DFT results

CoGa6La in P4/mmm, tetragonal
functional: DFT-PBEsol
elastic stiffness constant C33: 154.8 GPa
elastic stiffness constant C44: 45.00 GPa
ν (Hill average): 0.281
polycrystalline longitudinal sound velocity: 4.654 km s⁻¹
transverse wave speed c_T in a polycrystalline solid: 2.568 km s⁻¹
θ_D from the mean sound velocity: 327.8 K

Br2La2Sn in P-3m1, trigonal
functional: rev-vdW-DF2
elastic stiffness constant C33: 20.50 GPa
elastic stiffness constant C44: 15.33 GPa
ν (Hill average): 0.267

LaPRhSi in P4/nmm, tetragonal
functional: DFT (r2SCAN)
elastic stiffness constant C33: 166.7 GPa
elastic stiffness constant C44: 44.65 GPa
ν (Hill average): 0.264
polycrystalline longitudinal sound velocity: 5.448 km s⁻¹
transverse wave speed c_T in a polycrystalline solid: 3.087 km s⁻¹
θ_D from the mean sound velocity: 376.4 K

CdHgZn4Se6 in P3m1
functional: DFT-PBEsol
elastic stiffness constant C33: 113.6 GPa
elastic stiffness constant C44: 17.77 GPa
ν (Hill average): 0.337
polycrystalline longitudinal sound velocity: 3.834 km s⁻¹
transverse wave speed c_T in a polycrystalline solid: 1.902 km s⁻¹

CaO6SeSi in P312, trigonal
functional: DFT (r2SCAN)
elastic stiffness constant C33: 173.9 GPa
elastic stiffness constant C44: 57.73 GPa
ν (Hill average): 0.262
polycrystalline longitudinal sound velocity: 7.814 km s⁻¹
transverse wave speed c_T in a polycrystalline solid: 4.436 km s⁻¹
θ_D from the mean sound velocity: 659.4 K

ordered Zr0.5Ti0.5SnSe in P4mm, tetragonal
functional: DFT (r2SCAN)
elastic stiffness constant C33: 207.5 GPa
elastic stiffness constant C44: 5.18 GPa
ν (Hill average): 0.375

Pt6InAl in P4/mmm
functional: DFT (r2SCAN)
elastic stiffness constant C33: 308.4 GPa
elastic stiffness constant C44: 94.55 GPa
ν (Hill average): 0.353
polycrystalline longitudinal sound velocity: 4.352 km s⁻¹
transverse wave speed c_T in a polycrystalline solid: 2.076 km s⁻¹
θ_D from the mean sound velocity: 278.8 K

B6Hf2Nb in P6/mmm, hexagonal
functional: DFT (r2SCAN)
elastic stiffness constant C33: 439.2 GPa
elastic stiffness constant C44: 253.2 GPa
ν (Hill average): 0.167
polycrystalline longitudinal sound velocity: 7.694 km s⁻¹
transverse wave speed c_T in a polycrystalline solid: 4.864 km s⁻¹
θ_D from the mean sound velocity: 748.8 K

AlMg2Y3 in P-3m1, trigonal
functional: DFT-PBEsol
elastic stiffness constant C33: 120.9 GPa
elastic stiffness constant C44: 27.07 GPa
ν (Hill average): 0.253
polycrystalline longitudinal sound velocity: 4.951 km s⁻¹
transverse wave speed c_T in a polycrystalline solid: 2.849 km s⁻¹
θ_D from the mean sound velocity: 322.1 K

Ge2RuV5 in P-4m2, tetragonal
functional: DFT-PBEsol
elastic stiffness constant C33: 442.1 GPa
elastic stiffness constant C44: 109.9 GPa
ν (Hill average): 0.265
polycrystalline longitudinal sound velocity: 6.924 km s⁻¹
transverse wave speed c_T in a polycrystalline solid: 3.915 km s⁻¹
θ_D from the mean sound velocity: 552.0 K

ReW3Se7Te in P3m1
functional: r²SCAN+D3(BJ)
elastic stiffness constant C33: 52.69 GPa
elastic stiffness constant C44: 16.54 GPa
ν (Hill average): 0.213

AlCuZr in P-62m, hexagonal
functional: hybrid DFT (HSE06)
elastic stiffness constant C33: 184.1 GPa
elastic stiffness constant C44: 106.9 GPa
ν (Hill average): 0.249
polycrystalline longitudinal sound velocity: 6.157 km s⁻¹
transverse wave speed c_T in a polycrystalline solid: 3.557 km s⁻¹
θ_D from the mean sound velocity: 460.9 K

InLu2NSc in P4/mmm, tetragonal
functional: BEEF-vdW
elastic stiffness constant C33: 187.8 GPa
elastic stiffness constant C44: 76.14 GPa
ν (Hill average): 0.196
polycrystalline longitudinal sound velocity: 4.702 km s⁻¹
transverse wave speed c_T in a polycrystalline solid: 2.892 km s⁻¹
θ_D from the mean sound velocity: 350.8 K

Fe2NiPb in P4/mmm, tetragonal
functional: DFT (r2SCAN)
elastic stiffness constant C33: 196.5 GPa
elastic stiffness constant C44: 41.22 GPa
highest spin moment of any atom: 2.923 μB

ZnHfN2 in P3m1
functional: DFT (r2SCAN)
elastic stiffness constant C33: 385.2 GPa
elastic stiffness constant C44: 57.82 GPa
ν (Hill average): 0.298
polycrystalline longitudinal sound velocity: 5.895 km s⁻¹
transverse wave speed c_T in a polycrystalline solid: 3.164 km s⁻¹
θ_D from the mean sound velocity: 458.9 K

LaCu4Sn2 in I4/mcm
functional: DFT-PBEsol
elastic stiffness constant C33: 236.5 GPa
elastic stiffness constant C44: 38.39 GPa
ν (Hill average): 0.328
polycrystalline longitudinal sound velocity: 4.335 km s⁻¹
transverse wave speed c_T in a polycrystalline solid: 2.195 km s⁻¹
θ_D from the mean sound velocity: 280.7 K

CCuY in P42/mmc, tetragonal
functional: DFT (r2SCAN)
elastic stiffness constant C33: 205.2 GPa
elastic stiffness constant C44: 41.24 GPa
ν (Hill average): 0.306
polycrystalline longitudinal sound velocity: 5.884 km s⁻¹
transverse wave speed c_T in a polycrystalline solid: 3.108 km s⁻¹
θ_D from the mean sound velocity: 412.3 K

lanthanum arsenate in I41/amd, tetragonal, in the unit cell of LaVO4
functional: DFT-PBEsol
elastic stiffness constant C33: 272.1 GPa
elastic stiffness constant C44: 38.44 GPa
ν (Hill average): 0.352
polycrystalline longitudinal sound velocity: 5.583 km s⁻¹
transverse wave speed c_T in a polycrystalline solid: 2.668 km s⁻¹
θ_D from the mean sound velocity: 362.8 K

Co2Cu3Mo3 in R32, rhombohedral
functional: DFT-PBEsol
elastic stiffness constant C33: 324.7 GPa
elastic stiffness constant C44: 59.19 GPa
ν (Hill average): 0.366
polycrystalline longitudinal sound velocity: 5.563 km s⁻¹
transverse wave speed c_T in a polycrystalline solid: 2.560 km s⁻¹
θ_D from the mean sound velocity: 366.9 K

Au5GePb in P4/mmm, tetragonal
functional: DFT-PBEsol
elastic stiffness constant C33: 141.2 GPa
elastic stiffness constant C44: 6.23 GPa
ν (Hill average): 0.465
polycrystalline longitudinal sound velocity: 2.796 km s⁻¹
θ_D from the mean sound velocity: 90.49 K

Co4Sc5Si in P4/mmm, tetragonal
functional: DFT-PBEsol
elastic stiffness constant C33: 161.7 GPa
elastic stiffness constant C44: 59.99 GPa
highest spin moment of any atom: 0.590 μB
ν (Hill average): 0.308
polycrystalline longitudinal sound velocity: 5.849 km s⁻¹
transverse wave speed c_T in a polycrystalline solid: 3.083 km s⁻¹

AgPdPtZn in I4/mmm, tetragonal
functional: DFT-PBEsol
elastic stiffness constant C33: 193.1 GPa
elastic stiffness constant C44: 90.08 GPa
ν (Hill average): 0.375
polycrystalline longitudinal sound velocity: 4.238 km s⁻¹
transverse wave speed c_T in a polycrystalline solid: 1.895 km s⁻¹
θ_D from the mean sound velocity: 259.7 K

Fr3HF2 in P-3m1
functional: hybrid DFT (HSE06)
elastic stiffness constant C33: 25.37 GPa
elastic stiffness constant C44: 10.00 GPa
ν (Hill average): 0.278
polycrystalline longitudinal sound velocity: 2.091 km s⁻¹
transverse wave speed c_T in a polycrystalline solid: 1.160 km s⁻¹
θ_D from the mean sound velocity: 121.9 K

TiAgAl in P63/mmc
functional: DFT (r2SCAN)
elastic stiffness constant C33: 172.0 GPa
elastic stiffness constant C44: 51.40 GPa
ν (Hill average): 0.288
polycrystalline longitudinal sound velocity: 5.715 km s⁻¹
transverse wave speed c_T in a polycrystalline solid: 3.116 km s⁻¹
θ_D from the mean sound velocity: 406.5 K